- Li4CuZnGe2 (space group P-4m2, #115), (112)-oriented surface: r2SCAN+rVV10 work function Φ 3.34 eV
- Zr2Nb3MoB12 (space group P6/mmm, #191), (10-16)-oriented surface: r²SCAN work function Φ 4.34 eV
- Mg2AgB3 (space group R-3m, #166), (0001)-oriented surface: r²SCAN work function Φ 4.10 eV
- LuRh2In (space group Fm-3m, #225), (331)-oriented surface: r²SCAN work function Φ 3.74 eV